gaseous PtS2, name: platinum disulfide
functional: B2GP-PLYP-D3(BJ)//ωB97X-D3(BJ)
remark: not checked against measurements; this method's vertical and adiabatic electronic energies are in an impossible order, so at least one is poor
vertical electron affinity: 3.36 eV
adiabatic electron affinity: 3.01 eV

a-InGaZnO4 (6.9 OH/nm²), band of the O-H stretch of OH bonded to two Zn (one mode per cell) at the reacting site before the step O-H* + TiCl4 → O-TiCl3* + HCl, computational cell 1.2 nm² in area
functional: DFT (PBEsol)
remark: such values missed their lab check in r2SCAN+rVV10; one small patch, and a learned potential made the glass
harmonic wavenumber: 3642 cm-1

reduction of neutral [TiF(OH)3(H2O)2] to its monoanion [TiF(OH)3(H2O)2]⁻ in water
functional: LC-ωPBE-D3(BJ)/SMD//B3LYP-D4 with no outer waters and a literature proton hydration energy
remark: the same calculation in ωB97M-V/SMD missed its lab check; the method's mean absolute error on like measurements is 0.44 V
standard reduction potential vs SHE: -0.93 V

polar Pca2_1 ZrO2(001) slab between the (110) faces of two tungsten electrodes shorted together, 8 cation planes thick, bcc W strained to fit the film, abrupt single-domain model, polarization counted from cubic fluorite, with 1/2 H added for each outermost cation at its top interface
functional: PBEsol on r2SCAN+rVV10 geometries
remark: not checked against measurements; such voltages were far off in lab checks, mostly with the wrong sign
built-in voltage (top electron barrier minus bottom, at zero displacement field): -0.09 V

interstitial O in amorphous In-Ga oxide (In:Ga = 2:1), at a site where it rests at charge 0 as a peroxide ion, with O bonded to In at 2.18 Å, In at 2.23 Å, In at 2.26 Å, and O bonded to In at 2.17 Å, In at 2.43 Å, In at 2.56 Å, Fermi level at the conduction band minimum, against ½O2
functional: HSE06 hybrid DFT
remark: a learned potential made the glass; not checked against measurements, and a related check on crystals missed; one site in one model
formation energy (charge -2): -0.84 eV

fluorine-passivated β-Ga2O3(010) with 11.6 fluorine atoms per nm², ligand transfer F* + SiH2Cl2 → Cl* + SiH2FCl, which hands Cl to a top Ga atom (originally bonded to 3 F and 2 O), periodic surface cell, 1.37 nm² in area
functional: r2SCAN+rVV10
remark: this method missed its lab check on barriers; a lower path may exist; a more strongly bound state lies off this path; the ligand ends on another atom; the surface is metastable, as it has a lower form
overall barrier (largest rise from any state to a later one, desorption included): 0.17 eV

MgAl2O4 spinel in Fd-3m, interstitial Ta
functional: r2SCAN meta-GGA
remark: the spin is unsure; a lower state may be missing
unpaired electrons (charge +5): 0.0
unpaired electrons (charge +4): 1
unpaired electrons (charge +3): 2
unpaired electrons (charge +2): 3
unpaired electrons (charge +1): 2
unpaired electrons (charge 0): 1

O-deficient site (V_O) with added Cl close to the a-HfO2/a-SiO2 interface, within non-crystalline HfO2, 2.7 Å from interface no. 1
functional: TASK
remark: one site in one model; one charge is only metastable; the glass itself may hold the carrier; the same calculation in HSE06 missed its lab check
transition level above valence band of amorphous HfO2 (+2/+1): -0.22 eV

pristine monoclinic ZrO2(-111), S atom (bonded to 6 F) of intact adsorbed SF6, surface concentration Γ = 0.75 nm⁻²
functional: PBEsol ΔSCF on r2SCAN+rVV10 geometries
remark: its lab check passed, but had no case like this; less sure, as electrons probably drifted into a level that the hole pulls down; functionals disagree widely
core-level S 2p3/2 binding energy (from the vacuum level of the adsorbate-free surface, calibrated to one measured line): 177.94 eV

Y2O3 in the amorphous state, reaction Y-O + NH3 → Y-NH2 + H-O of one molecule with one Y-O bond, for one 2.16 Å Y–O linkage taken as typical, its attacked Y having 6 bonds to O and its outgoing O bridging 4 Y at 87°, 100° and 105° to the linkage
functional: r2SCAN+rVV10
remark: not checked against measurements; a learned potential made the glass; other bonds change too; the search is unsure in glasses with a metal; includes a lasting rearrangement of the glass
energy of the molecule beside the bond before it reacts (relative to the free gas and the empty glass): 1.51 eV

amorphous indium-zinc oxide (1:3 In:Zn), O atom (bonded to 2 In and 1 Zn; 2.92 Å from the defect) at an O vacancy holding one H (charge -1; as H on metal; the missing O was bonded to 3 In and 1 Zn; nearest metals Zn at 1.8 Å, In at 1.9 Å, Zn at 2.0 Å, In at 2.8 Å and In at 3.7 Å)
functional: r2SCAN meta-GGA
remark: such values missed their lab check; a learned potential made the glass; it may ionize in a larger cell; metals trap two of the electrons, and in HSE06 such forms are almost never as stable as charge +1; includes a lasting rearrangement of the glass
quadrupole coupling C_Q of ¹⁷O: 4.30 MHz
field-gradient asymmetry η: 0.31

layered hexagonal GaN co-doped with 16.7 cat% Ca and 16.7 cat% Zr, held flat, film constrained in plane to the (0001) net of the wurtzite phase, equibiaxial strain 0%, alloy modeled by one Ga32Ca8Zr8N48 SQS
functional: HSE06 on r2SCAN+rVV10 geometries
remark: not checked against measurements
highest filled level relative to the wurtzite film's (aligned at the anions): 0.01 eV
lowest empty level relative to the wurtzite film's (aligned at the anions): 0.26 eV